Simulation summary

[HSE06] zincblende AsGa, Co at an interstitial site, charge +1, spin 1, about Td symmetry, nucleus: Ga with 4 As at 2.45 to 2.46 Å, 8.39 Å from the atom with the most spin, mean of 24 alike (remark: the isotropic part lacks core polarization): ⁶⁹Ga isotropic hyperfine coupling = 1.05 MHz, ⁶⁹Ga anisotropic hyperfine parameter b (A∥ = a + 2b) = 0.07 MHz
[DD-PBE0 on HSE06 geometries] β-Ga₂O₃ (space group C2/m), complex formed by a Li-for-Ga substitution and a S-for-O substitution, charge +1, spin 1/2, on the Ga site with 4 O at a mean 1.84 Å and the O site with 3 Ga at a mean 1.91 Å, about C1 symmetry, nucleus: Ga with 4 O at 1.81 to 1.94 Å, 2.94 Å from the atom with the most spin (remark: this charge is never the stable one; the isotropic part lacks core polarization): ⁶⁹Ga isotropic hyperfine coupling = 19.2 MHz, ⁶⁹Ga anisotropic hyperfine parameter b (A∥ = a + 2b) = 2.87 MHz
[HSE06] wurtzite GaN (space group P63mc), Fe on Ga's site next to interstitial N, charge +2, spin 2, about C1 symmetry, nucleus: Ga with 4 N at 1.93 to 1.96 Å, 3.18 Å from the atom with the most spin (remark: may be spin-contaminated; the isotropic part lacks core polarization): ⁶⁹Ga isotropic hyperfine coupling = 7.63 MHz, ⁶⁹Ga anisotropic hyperfine parameter b (A∥ = a + 2b) = 1.27 MHz
[r2SCAN on HSE06 geometries] zinc-blende GaP (space group F-43m), Te on P's site next to a vacancy of Ga, charge +1, spin 3/2, about C3v symmetry, nucleus: Ga with 3 P at 2.34 to 2.35 Å and 1 Te at 2.68 Å, 4.58 Å from the atom with the most spin, mean of 3 alike (remark: the ground state is unsure; the isotropic part lacks core polarization; in a test radical the isotropic part was over 25% off the all-electron value): ⁶⁹Ga isotropic hyperfine coupling = 4.14 MHz, ⁶⁹Ga anisotropic hyperfine parameter b (A∥ = a + 2b) = 2.68 MHz